B2 CoFe in Pm-3m, substitutional Pb impurity at the Fe site (PbFe), sublattice concentration 1/16 | DFT (r2SCAN) | density of states within about 0.4 eV of the Fermi energy: 0.413 states/eV per atom | spin polarisation in the vicinity of the Fermi level: -36.95 % | net spin magnetisation per cell: 73.86 μ_B | highest spin magnetic moment among all atomic sites: 3.136 μ_B
Pt8PdCu2 in P-1 | vdW-DF3-opt1 | density of states within about 0.4 eV of the Fermi energy: 1.195 states/eV per atom
HfAuZn4 in P6/mmm, neutral Au vacancy, 36-atom cell | r²SCAN+SOC | density of states within about 0.4 eV of the Fermi energy: 0.348 states/eV per atom
A15 Ta3Sn | WC (remark: doubtful: the average over energy may be far from the value at the Fermi level itself, and can even change the other way) | density of states within about 0.4 eV of the Fermi energy: 1.035 states/eV per atom
Ra2CaPtO6 in Fm-3m, neutral Ca vacancy defect (VCa), 40-atom simulation cell | DFT (r2SCAN) | density of states within about 0.4 eV of the Fermi energy: 0.688 states/eV per atom
Ba4Ag3Ga in Pmm2, neutral Ba vacancy defect (VBa) (next to 5 Ag and 2 Ga), 32-atom simulation cell | mBEEF | density of states within about 0.4 eV of the Fermi energy: 0.783 states/eV per atom
Fe2Co3Pt3 in Pmmm | r²SCAN+rVV10 | density of states within about 0.4 eV of the Fermi energy: 0.608 states/eV per atom | spin polarisation in the vicinity of the Fermi level: -58.09 % | highest spin magnetic moment among all atomic sites: 3.298 μ_B
Cu4SiGe in Imma | DFT (r2SCAN) | density of states within about 0.4 eV of the Fermi energy: 0.315 states/eV per atom | formation energy referenced to the P4/nmm phases of Cu2Ge and Cu2Si: 5.149 meV atom⁻¹
SrNb5O8 in P4/m, substitutional Zr impurity at the Nb site (ZrNb) (4-fold site), sublattice concentration 1/10 | MS1 (remark: doubtful: the average over energy may be far from the value at the Fermi level itself, and can even change the other way) | density of states within about 0.4 eV of the Fermi energy: 0.203 states/eV per atom
NbMoW12Al2 in C2/m | DFT (PBEsol) | density of states within about 0.4 eV of the Fermi energy: 0.602 states/eV per atom | modulus of rigidity (Hill average): 112.2 GPa | Hill-averaged Young's modulus: 296.5 GPa | highest Γ-point phonon frequency of the simulation cell: 315.7 cm⁻¹ | formation energy referenced to the R-3m phases of MoW6Al and NbW6Al: -0.142 meV atom⁻¹ | polycrystalline Poisson's ratio ν (Hill average): 0.322
VMo2CrN4 in P3m1, neutral vanadium on the Mo site (site 1 of 2), 32-atom simulation cell | hybrid DFT (HSE06) | density of states within about 0.4 eV of the Fermi energy: 0.215 states/eV per atom | spin polarisation in the vicinity of the Fermi level: -5.76 % | net spin magnetisation per cell: 5.706 μ_B | highest spin magnetic moment among all atomic sites: 2.362 μ_B
Ti6TaIn5 in Cmmm, substitutional Sn impurity at the In site (SnIn) (site 1 of 3), 6.67% Sn substitution | hybrid DFT (HSE06) | density of states within about 0.4 eV of the Fermi energy: 0.639 states/eV per atom
TiIr2Ga in P4/mmm, substitutional Al impurity at the Ga site (AlGa), sublattice concentration 1/8 | optB88-vdW | density of states within about 0.4 eV of the Fermi energy: 0.566 states/eV per atom
MgCu8In3 in Cm, substitutional Cd impurity at the In site (CdIn) (next to 12 Cu, 1 In and 3 Mg), sublattice concentration 1/9 | DFT (r2SCAN) | density of states within about 0.4 eV of the Fermi energy: 0.352 states/eV per atom
Ti3AgCu4 in Pmm2, Ni substituting for Ag, 1 in 4 | hybrid DFT (HSE06) | density of states within about 0.4 eV of the Fermi energy: 0.563 states/eV per atom
Hf2ZrTiSe8 in P2/m | DFT-LDA | density of states within about 0.4 eV of the Fermi energy: 0.225 states/eV per atom